{"compound": "CoV2O6·2H2O", "space_group": "Pnma", "method": "r²SCAN+U", "electron effective mass [m_e]": 8.50}
{"compound": "Cs2TlBi", "space_group": "P21/m", "method": "r²SCAN+rVV10", "electron effective mass [m_e]": 0.76}
{"compound": "C8H16Cl3N4S2Sb", "space_group": "P-1", "method": "r²SCAN+rVV10", "electron effective mass [m_e]": 6.10}
{"compound": "CaFeF6", "space_group": "P-1", "method": "r²SCAN+U", "electron effective mass [m_e]": 13.00}
{"compound": "PrHoS3", "space_group": "Cmcm", "method": "DFT (r2SCAN)", "electron effective mass [m_e]": 0.55}
{"compound": "Tl2CdBr4", "space_group": "Pbam", "method": "r²SCAN+rVV10", "electron effective mass [m_e]": 0.73}
{"compound": "Ba2InWO6", "space_group": "I4/mmm", "method": "r²SCAN+U", "electron effective mass [m_e]": 2.60}
{"compound": "Ca3Al2N4", "space_group": "Pnna", "method": "DFT (r2SCAN)", "electron effective mass [m_e]": 0.45}
{"compound": "CaAgCuF6", "space_group": "P-31c", "method": "DFT (r2SCAN)", "electron effective mass [m_e]": 3.60}
{"compound": "CoMnCrO4", "space_group": "P4122", "method": "r²SCAN+U", "electron effective mass [m_e]": 0.77}
{"compound": "TlBiCoCl6", "space_group": "P312", "method": "r²SCAN+U+rVV10", "electron effective mass [m_e]": 24.00}
{"compound": "Sr2AgPuO6", "space_group": "C2/m", "method": "DFT (r2SCAN)", "electron effective mass [m_e]": 6.80}